Computed values

Crystal  Space group  Functional  Area-weighted mean surface energy from the Wulff construction [J/m2]  Percentage area of the main crystallographic form in the equilibrium habit [%]  Flatness of the Wulff polyhedron  Elongation ratio of the Wulff shape  Wulff crystal sphericity  Formation energy of a 5-nanometer particle [eV per atom]
monoclinic Ti₈Na₂Cs₃O₁₈  C2/m, monoclinic  r2SCAN  0.35  70  4  1.28  0.63  -2.936
rhombohedral Ni₄La₃Br  R3̄m, rhombohedral  r2SCAN  0.67  46  2.24  1  0.83  -0.520
hexagonal Nb₃LaO₆  P6₃/mcm, hexagonal  r2SCAN  1.74  29  1.07  1  0.96  -2.802
orthorhombic HfBeTe  Cmcm, orthorhombic  r²SCAN+rVV10  0.51  74  5.61  1.08  0.58  -0.532